Q: What does r2SCAN+rVV10 give for KAgGaAlO$_{4}$ in P2$_{1}$?
A: The cell volume per atom is 13.8 A^3/atom.

Task: estimate the DFT (r2SCAN) result for Li$_{2}$CuVS$_{4}$ in P222.
Answer: crystal density 2.35 g/cm³, ΔE vs. competing phases 24 meV per atom and cohesive energy per atom 4.00 eV atom⁻¹

Task: estimate the r2SCAN with the coupling to phonons result for HfIrSn in F$\bar{4}$3m.
Answer: electronic heat capacity coefficient γ$_{el}$ (r2SCAN functional) 12.87 mJ/(mol K²)

Task: estimate the r2SCAN+rVV10 result for ScIn5Se3S6 in P63cm.
Answer: cell volume per atom 23.4 A^3/atom

Task: estimate the hybrid DFT (HSE06) result for Rb2PdTe in Cmcm.
Answer: theoretical smallest direct band-gap energy E$_{g}$,dir 1.82 eV, bandgap calculated with spin–orbit coupling (SOC) 1.67 eV, crystal density 4.72 g/cm³ and ΔE vs. competing phases 14 meV per atom

Task: estimate the DFT (r2SCAN) result for Ba$_{2}$La$_{2}$TiTa$_{2}$O$_{12}$ in R$\bar{3}$.
Answer: magnetic moment per atom 0.00 Bohr magnetons per atom

Q: What does hybrid DFT (HSE06) give for cubic barium titanate?
A: The theoretical smallest direct band-gap energy E$_{g}$,dir is 3.33 eV, the bandgap calculated with spin–orbit coupling (SOC) is 3.24 eV, the crystal density is 6.16 g/cm³ and the ΔE vs. competing phases is 12 meV per atom.
Measurements on it find a band gap of 3.41 eV (thermal gap from high-temperature equilibrium conductivity (above 600 C), conductivity minimum vs PO2) and a density of 6.017 g/cm³ (cubic, above 393 K).

Q: What does r2SCAN+rVV10 give for InSn$_{4}$Sb$_{7}$ in P$\bar{3}$m1?
A: The magnetic moment per atom is 0.00 Bohr magnetons per atom.

Task: estimate the DFT (r2SCAN) result for Si$_{13}$As$_{9}$ in C2/m.
Answer: cell volume per atom 26.3 A^3/atom

Task: estimate the r2SCAN+rVV10 result for PbY2Mn3Te14 in P4mm (wavelength: 633, thickness: 10).
Answer: smallest principal plasma frequency ħω_p 0.07 eV, intermediate principal plasma energy normalized to the largest 1, optical transmission window width above the lowest-energy plasmon 0.00 eV, optical reflectivity at a wavelength of 633 nm 56 %, plasmonic quality factor −ε$_{1}$/ε$_{2}$ at 633 nm 0.03 and color coordinate L* 65

Q: What does Boltzmann equation in r2SCAN give for lithium vanadium disulfide in C2/m (remark: without scattering by spins)?
A: The κ$_{L}$,max/κ$_{L}$,min (r2SCAN, 300 K) is 4.1, the lattice thermal conductivity along the least conductive direction at room temperature (r2SCAN) is 1.88 W/(m K) and the average lattice thermal conductivity at room temperature from the Boltzmann transport equation with r2SCAN is 4.86 W/(m K).

Q: What does hybrid DFT (HSE06) give for actinium phosphide in Fm$\bar{3}$m?
A: The formation energy per atom is -1.70 eV atom⁻¹.

Task: estimate the Boltzmann equation in the hybrid HSE06 result for MgCrV(PO$_{4}$)$_{2}$F$_{2}$ in P$\bar{1}$.
Answer: relative coherence contribution to the lattice thermal conductivity at room temperature (HSE06) 5.00 % and mean fractional phonon linewidth ⟨Γ/ω⟩ at room temperature from HSE06 1.7 %

Task: estimate the DFT (r2SCAN) result for V3Os5CuGe in R3m.
Answer: formation energy per atom -0.17 eV atom⁻¹

Task: estimate the r2SCANh result for NaAu3Ga2Al2S8 in Pbam.
Answer: cell volume per atom 22.2 A^3/atom

Q: What does r2SCAN+U give for V$_{2}$Mo$_{2}$O$_{11}$ in P1?
A: The static dielectric constant ε$_{0}$ is 18.7.

Q: What does an independent-particle absorption spectrum (r2SCAN+rVV10, shifted to HSE06's gap) give for GaAsHI in P3m1?
A: The theoretical energy of the absorption threshold above the fundamental gap is 0.03 eV, the refractive-index anisotropy at 589 nm is 0.240 and the n(589 nm) is 2.68.

Task: estimate the DFT (r2SCAN) result for Zr$_{11}$N$_{12}$ in P$\bar{3}$m1.
Answer: cell volume per atom 12.4 A^3/atom

Q: What does HSE06+D3 give for Na$_{2}$CdSnTe$_{4}$ in I$\bar{4}$2m?
A: The cell volume per atom is 35.8 A^3/atom.

Q: What does r2SCAN+U give for K$_{2}$CoO$_{3}$ in Cmcm?
A: The crystal density is 2.85 g/cm³ and the ΔE vs. competing phases is 31 meV per atom.

Q: What does DFT (r2SCAN) give for Y6Sc7Te8Se6 in R-3?
A: The modulus of rigidity is 33 GPa and the Young's modulus is 86 GPa.

Task: estimate the DFT (r2SCAN) result for the (130) surface of orthorhombic tungsten monoboride.
Answer: surface energy γ 2.55 J/m^2

Task: estimate the hybrid DFT (HSE06) result for MgIn$_{3}$SnP$_{5}$ in P1.
Answer: theoretical band-gap energy 1.69 eV

Task: estimate the DFT (r2SCAN) result for Ba$_{3}$Mg$_{2}$Cd$_{3}$ in P6$_{3}$/mcm.
Answer: crystal density 4.75 g/cm³, ΔE vs. competing phases 83 meV per atom, cohesive energy per atom 1.78 eV atom⁻¹ and density of states at the Fermi level 0.83 per eV per atom